r²SCAN+rVV10 run on AgNbSiS4 (P4122, No. 91) finished: volume = 18.9 Å³ per atom
DFT-PBEsol run on FePtSi2 (Pmc21) finished: formation energy = -0.64 eV per atom
r²SCAN+rVV10 run on tantalum selenide (Ta2Se5) (P21/m, No. 11) finished: net magnetic moment = 0.00 μB per atom
r²SCAN+rVV10 run on barium yttrium copper telluride (BaYCuTe3) (Cmcm, No. 63) finished: density = 6.03 g/cm³, energy above competing phases = -34 meV/atom, cohesive energy = 4.52 eV/atom